Computed values

| crystal | symmetry | method | enthalpy of formation [eV per atom] |
|---|---|---|---|
| CaAl2Te4 (calcium aluminum telluride) | I422, No. 97 | r2SCAN | -0.9 |
| LiTi2N3 (lithium titanium nitride) | C2/m, No. 12 | HSE06 | -1.5 |
| Bi3S6Sb | Pm, No. 6 | r2SCAN | -0.4 |
| YInO3 | Pnma | HSE06 | -2.6 |
| Cu2Se4SiSr | I-42m, No. 121 | r2SCAN+rVV10 | -0.8 |
| AgCuS (silver copper sulfide) | Cmcm, No. 63 | r2SCAN | -0.2 |
| CuHfF7 | P21 | r2SCAN+rVV10 | -3.0 |
| Zn3W3O8 (zinc tungsten oxide) | R-3m, No. 166 | r2SCAN | -1.8 |
| Na3Ru4O12 (sodium ruthenium oxide) | R-3, No. 148 | r2SCAN | -1.3 |
| B6Fe4O13 | I-42m, No. 121 | r2SCAN+U+rVV10 | -2.3 |
| WPt2 | Immm | r2SCAN | -0.3 |
| LaO (lanthanum oxide) | P3m1, No. 156 | r2SCAN+rVV10 | -3.0 |
| TlAlS2 | C2/c | r2SCAN | -1.1 |
| GeH2Si4 | P3m1, No. 156 | r2SCAN+D4 | 0.0 |
| Ba2Cl2O2Zn | Cmce, No. 64 | r2SCAN | -2.6 |
| BaCaMg4N4 | P-3m1 | r2SCAN | -0.9 |
| intermetallic Sc4Ru3Sn | P4/mmm, No. 123 | PBEsol | -0.6 |
| Ti2BP | P63/mmc | r2SCAN | -0.9 |
| AsBeFe4Sb | P4/mbm, No. 127 | r2SCAN | 0.0 |
| intermetallic Re3MnIr4 | Pmma, No. 51 | r2SCAN | -0.3 |
| As3Be2Ge2Sb | C2, No. 5 | r2SCAN | -0.2 |
| ScNbN2 | R-3m | PBEsol | -1.7 |
| Sr2YAlO5 (strontium yttrium aluminum oxide) | Imma, No. 74 | r2SCAN | -3.3 |
| KSiAsTe | Pca21 | r2SCAN | -0.5 |